Task: estimate the the bands' velocities (r2SCAN, with PBEsol's spin-orbit correction) result for rhombohedral Ta$_{3}$Ru$_{2}$ in R-3m (spin-orbit: if heavy).
Answer: unscreened free-carrier plasma energy (r2SCAN meta-GGA, any SOC correction included) 2.83 eV

Task: estimate the the bands' velocities (r2SCAN, with PBEsol's spin-orbit correction) result for hexagonal tantalum phosphide in P-6m2 (spin-orbit: if heavy).
Answer: unscreened free-carrier plasma energy (r2SCAN meta-GGA, any SOC correction included) 1.71 eV

Task: estimate the the bands' velocities (r2SCAN, with PBEsol's spin-orbit correction) result for epsilon-tantalum mononitride in P-62m (spin-orbit: if heavy).
Answer: unscreened free-carrier plasma energy (r2SCAN meta-GGA, any SOC correction included) 3.20 eV

Task: estimate the the bands' velocities (r2SCAN, with PBEsol's spin-orbit correction) result for tetragonal TaW$_{2}$ in I4/mmm (spin-orbit: if heavy).
Answer: unscreened free-carrier plasma energy (r2SCAN meta-GGA, any SOC correction included) 6.35 eV

Q: What does the bands' velocities (r2SCAN, with PBEsol's spin-orbit correction) give for Hf2BeB3 in P-6m2 (spin-orbit: if heavy)?
A: The unscreened free-carrier plasma energy (r2SCAN meta-GGA, any SOC correction included) is 6.06 eV.

Q: What does the bands' velocities (r2SCAN, with PBEsol's spin-orbit correction) give for tetragonal La$_{2}$SnO in P4/nmm (spin-orbit: if heavy)?
A: The unscreened free-carrier plasma energy (r2SCAN meta-GGA, any SOC correction included) is 1.81 eV.

Task: estimate the the bands' velocities (r2SCAN, with PBEsol's spin-orbit correction) result for cubic TaWMo$_{2}$ in Fm-3m (spin-orbit: if heavy).
Answer: unscreened free-carrier plasma energy (r2SCAN meta-GGA, any SOC correction included) 6.90 eV

Q: What does the bands' velocities (r2SCAN, with PBEsol's spin-orbit correction) give for HfTiB2 in Pmc21 (spin-orbit: if heavy)?
A: The unscreened free-carrier plasma energy (r2SCAN meta-GGA, any SOC correction included) is 4.43 eV.

Q: What does the bands' velocities (r2SCAN, with PBEsol's spin-orbit correction) give for orthorhombic TlOs$_{2}$O$_{2}$Br$_{4}$ in Cmmm (spin-orbit: if heavy)?
A: The unscreened free-carrier plasma energy (r2SCAN meta-GGA, any SOC correction included) is 3.41 eV.

Task: estimate the the bands' velocities (r2SCAN, with PBEsol's spin-orbit correction) result for tetragonal Li$_{5}$Pd$_{4}$Pt in P4/m.
Answer: unscreened free-carrier plasma energy (r2SCAN meta-GGA, any SOC correction included) 6.56 eV

Task: estimate the the bands' velocities (r2SCAN, with PBEsol's spin-orbit correction) result for rhombohedral NiPt$_{2}$Sn$_{4}$ in R-3m (spin-orbit: if heavy).
Answer: unscreened free-carrier plasma energy (r2SCAN meta-GGA, any SOC correction included) 5.87 eV